Computed values

GGA-PBEsol gives In3GaAl2P6 (C222) a direction-averaged hole mass mh (harmonic mean) of 0.223 m₀ and a median photon energy of the optical transitions of 4.195 eV.
GGA-PBEsol predicts that Li10CuAgO8 (C2/m) (remark: doubtful: two programs disagree under PBEsol) has a direction-averaged hole mass mh (harmonic mean) of 3.937 m₀.
GGA-PBEsol gives SrPS4 (P-1) a direction-averaged hole mass mh (harmonic mean) of 0.775 m₀, a shear modulus (VRH average) of 8.24 GPa, an aggregate Young's modulus Y (VRH) of 22.08 GPa, a ν (Hill average) of 0.339 and a longitudinal wave velocity of the polycrystalline aggregate of 3.472 km/s.
rev-vdW-DF2 gives InGa3TeSe2S (Pm) a direction-averaged hole mass mh (harmonic mean) of 0.177 m₀ and an enthalpy of mixing ΔH_mix from the P2/m end members Ga4TeSe2S and In4TeSe2S of 17.82 meV/atom.
GGA-PBEsol predicts that KRbSn2SO2 (C2/m) has a direction-averaged hole mass mh (harmonic mean) of 0.106 m₀.
TPSS gives Lu2SiGeO7 (Cm) (remark: doubtful) a direction-averaged hole mass mh (harmonic mean) of 2.761 m₀.
r2SCAN+D3(BJ) predicts that ZrBrCl (P21/m) has a direction-averaged hole mass mh (harmonic mean) of 0.898 m₀.
r²SCAN predicts that Cd2Si2PAs3 (C2) has a direction-averaged hole mass mh (harmonic mean) of 0.195 m₀, a shear modulus (VRH average) of 36.66 GPa, an aggregate Young's modulus Y (VRH) of 94.02 GPa, a ν (Hill average) of 0.282, a longitudinal wave velocity of the polycrystalline aggregate of 5.025 km/s and a transverse sound velocity vt of the polycrystalline aggregate of 2.766 km/s.
LDA gives BSe (boron monoselenide) (Fmm2) a direction-averaged hole mass mh (harmonic mean) of 0.704 m₀.
GGA-PBEsol gives NaIBr3 (P-1) (remark: doubtful) a direction-averaged hole mass mh (harmonic mean) of 1.543 m₀.
r2SCAN+rVV10 predicts that GeSb2Se4 (Cm) (remark: doubtful: the gap is so narrow that the bands may be inverted) has a direction-averaged hole mass mh (harmonic mean) of 0.187 m₀.
TM gives Ta2VO6 (C2/m) (remark: doubtful) a direction-averaged hole mass mh (harmonic mean) of 6.427 m₀.